Simulation summary

With HSE12s, we obtain for the (001) surface of Pt5PdCu6 in P2/m (19.5 Å film) a theoretical band gap of 0.00 eV.
Calculations on Sr substituting for La in Mg2LaAs2 in P-3m1 (1 in 9) with PBEsol yield a density of states within about 0.4 eV of the Fermi level of 0.347 states/eV per atom.
With PBEsol, we obtain for Cd2MgS2Te in P3m1 an energy of formation of -0.73 eV/atom.
With LDA, we obtain for Ca replacing Mg in Ga5Mg in R32 (25% Ca doping) (remark: doubtful) a density of states within about 0.4 eV of the Fermi level of 0.368 states/eV per atom.
With HSE12s, we obtain for ZnPd7Sb2As2 in C2/m a density of states within about 0.4 eV of the Fermi level of 0.344 states/eV per atom.
Calculations on Ga replacing Au (site 2 of 4) in Sn5Cu2AgAu4 in P3m1 (1 in every 12 substituted) with r2SCAN yield a substitution energy of 0.49 eV.
With PBEsol+DMFT, we obtain for Fe replacing Pt in Cu3Au-type Pt3Cr (1 in every 24 substituted) a largest lasting moment of a d shell in the paramagnet of 3.448 μB and a largest instantaneous moment of a d shell of 3.708 μB.
Calculations on neutral antisite Se on the Fe sublattice in FeSeO3F in P2_1/c (48-atom supercell) with r2SCAN (remark: not the ground state) yield a net spin moment of the cell of 34 μB and a largest spin moment on one atom of 4.041 μB.
With MACE-MPA-0 (machine-learned potential), we obtain for CoFe3La2As2N2 in Cm a shear modulus (Hill average) of 52.83 GPa, a Young's modulus (Hill average) of 133.2 GPa, a highest zone-centre vibration of the computed cell of 528.6 cm⁻¹, an energy of mixing from LaCo2AsN and LaFe2AsN in the Cmcm structure of -2.488 meV/atom, a Poisson's ratio (Hill average) of 0.261 and a longitudinal speed of sound in a polycrystal of 4.544 km/s.
With r2SCAN+D3(BJ), we obtain for neutral antisite Si on the C sublattice (next to 3 Mo and 3 Ti) in MoTi2C2Si in P6_3mc (48-atom supercell, elemental reference states) a defect formation energy of 3.21 eV.
With r2SCAN, we obtain for Ga4Zn2Ag5 in C2/m a density of states within about 0.4 eV of the Fermi level of 0.272 states/eV per atom.
Calculations on 4H-germanium with HSE06 yield a theoretical widest gap near the Fermi level of 0.617 eV and a theoretical gap between filled and empty levels of 0.617 eV.
With HSE06, we obtain for a (100)-oriented AlPdBaSi2 surface in I-4m2 (6.4 Å thick film) a theoretical band gap of 0.00 eV.
With PBEsol, we obtain for neutral antisite Rh on the Sc sublattice (8-fold site) in CuRh4Sc3 in R-3m (32-atom supercell) a density of states within about 0.4 eV of the Fermi level of 0.654 states/eV per atom.
With r2SCAN, we obtain for a (110)-oriented NbTiO4 surface in I4_1md (4.7 Å thick film) a work function of 4.11 eV.
With optB88-vdW, we obtain for In replacing Sn (next to 1 Ge and 3 Sn) in Sn5Ge7 in P3 (1 in every 15 substituted) (remark: doubtful: it includes the strain energy of another functional's geometry) a substitution energy of 0.23 eV.
Calculations on Pb3Ti8SiN4 in R-3m with r2SCAN yield a density of states within about 0.4 eV of the Fermi level of 0.643 states/eV per atom and an energy of mixing from Ti2PbN and Ti2SiN in the R-3m structure of 34.37 meV/atom.
With HSE06, we obtain for lanthanum orthoantimonate in I4_1/a a volume of 14.3 Å³/atom.
Calculations on Al8Cu2PtNiEu4 in Cm with HSE06 (remark: doubtful: it includes the strain energy of another functional's geometry) yield an energy of formation of -0.49 eV/atom.
Calculations on a (100)-oriented Al2Ga3As5 surface in I-4m2 (4.0 Å thick film) with TM yield an ionization energy of 5.46 eV.
Calculations on a (110)-oriented CrNb3 surface in Fm-3m (9.0 Å thick film) with r2SCAN+SOC yield a work function of 4.47 eV.
With r2SCAN, we obtain for Ni3CoNb2 in P6_3/mmc a net moment of 0.49 μB/atom.
Calculations on Ru2YGe2 in I4/mmm with r2SCAN+SOC yield a density of states within about 0.4 eV of the Fermi level of 0.491 states/eV per atom.
With HSE06, we obtain for a (100)-oriented AlInN2 surface in Pna2_1 (8.6 Å thick film) a surface energy of 1.77 J/m2.
Calculations on a neutral Rb vacancy in Zn4RbAs3 in P4/mmm (32-atom supercell) with r2SCAN yield a largest shift of a host atom of 0.081 Å.
With PBEsol, we obtain for Sn5BaTe6 in C2/m an energy of formation of -0.50 eV/atom.
With optPBE-vdW, we obtain for a (10-10)-oriented dimolybdenum carbide surface in P-31m (18.0 Å thick film) (remark: doubtful: it includes the strain energy of another functional's geometry) a surface energy of 3.09 J/m2.
With r2SCAN, we obtain for a (100)-oriented NbVO4 surface in Cmm2 (9.9 Å thick film) a density of states within about 0.2 eV of the Fermi level of 0.269 states/eV per atom, a spin polarisation near the Fermi level of 49.76 % and a largest spin moment on one atom of 2.002 μB.
With r2SCAN, we obtain for a (100)-oriented CaLiAs surface in P4/nmm (10.5 Å thick film) a theoretical smallest direct gap of 1.174 eV.
Calculations on a (001) film of Ti2MoGe2Si4 (about 13 Å thick (on the ordered crystal's own axes), with Ni for the outermost Si) with r2SCAN yield a work function of 4.35 eV.
With PBEsol, we obtain for InAlSc2N4 in Pm a bulk modulus of 151 GPa.
With LDA, we obtain for MnTl2Br2Cl4 in I4/mmm a net moment of 0.33 μB/atom.